SrCa2Pd6PtB2 (space group R-3m) / r²SCAN / occupation n_4d per Pd atom 9.3 / occupied Pd 4d band center relative to the Fermi level -3.56 eV / occupation n_5d per Pt atom 9.3 / occupied Pt 5d band center relative to the Fermi level -2.66 eV / occupation n_2p per B atom 2.4 / occupied B 2p band center relative to the Fermi level -4.47 eV